First-principles data

FeCoP₂S₆ [No. 5]; rev-vdW-DF2; a: 5.788 angstrom; unit cell dimension b: 10.06 angstrom; unit-cell edge length c: 6.540 angstrom; density: 3.386 g/cc; average nearest-neighbor distance: 2.114 angstrom; conventional unit-cell parameter β: 108.1 °
BiSbSeTe₂, isolated sheet; r2SCAN; EA: 4.39 eV
BeTa₂ intermetallic [No. 140], (101) surface, 3.8 Å slab; PET-OMAD-S (machine-learned potential); surface formation energy: 2.91 J m-2
MoSeS [No. 6], isolated sheet, layer number N = 1; HSE06@PBE; EA: 3.55 eV